Calculated properties

Within DD-PBE0 on HSE06 geometries, Hf-site La in m-HfO2 (charge 0, spin 1/2, about C1 symmetry, nucleus: O with 1 O at 2.10 Å and 4 Hf at 2.19 to 2.46 Å, 2.1 Å from the atom with the most spin) is found to have an isotropic ¹⁷O hyperfine constant A_iso of -72.0 MHz, a ¹⁷O dipolar hyperfine coupling T (A∥ = a_iso + 2T) of -73.0 MHz, a CQ(¹⁷O) of -7.06 MHz and an integrated spin magnetization in the atom's Voronoi volume of 0.448 electrons. Si-site Tc in α-quartz SiO2 (P3221) (charge +2, spin 1/2, about C2 symmetry, nucleus: O with 2 Si at 1.58 to 1.62 Å, 3.91 Å from the atom with the most spin, mean of 2 alike) was studied in HSE06, where its isotropic ¹⁷O hyperfine constant A_iso equals -0.46 MHz, its ¹⁷O dipolar hyperfine coupling T (A∥ = a_iso + 2T) equals -0.53 MHz, its CQ(¹⁷O) equals -5.50 MHz, its quadrupolar asymmetry parameter ηQ equals 0.28, its integrated spin magnetization in the atom's Voronoi volume equals 0.002 electrons and its integrated p spin density inside the atomic PAW sphere equals 0.001 electrons.